Within r2SCAN, an O atom (bonded to 2 Ga and 1 Zn; 2.99 Å from the defect) at an O vacancy (charge 0; the missing O was bonded to 2 Ga and 2 Zn; nearest metals Ga at 1.6 Å, Ga at 1.8 Å, Zn at 2.5 Å, Zn at 2.6 Å and Zn at 2.8 Å) in amorphous GaZnO_x (Ga/Zn = 2/1) (remark: not checked against measurements; a learned potential made the glass; with the core hole its sign may differ) is found to have an initial-state O 1s binding-energy shift (relative to its element's mean in the defect-free film) of -0.04 eV and an initial-state O 1s binding-energy shift (relative to the same atom without the defect) of 0.28 eV.
An O atom (bonded to 2 In and 1 Zn; 3.66 Å from the defect) at interstitial H (charge -1; as H on metal; nearest metals In at 1.9 Å, In at 1.9 Å, In at 3.1 Å, In at 3.3 Å and Zn at 3.4 Å) in amorphous In-Zn oxide (In:Zn = 5:1) was studied in r2SCAN (remark: not checked against measurements; a learned potential made the glass; usually not the lowest form at this charge; without the cell's charged background, about 0.2 eV higher per unit of positive charge; with the core hole its sign may differ), where its initial-state O 1s binding-energy shift (relative to its element's mean in the defect-free film) equals -0.24 eV and its initial-state O 1s binding-energy shift (relative to the same atom without the defect) equals -0.03 eV.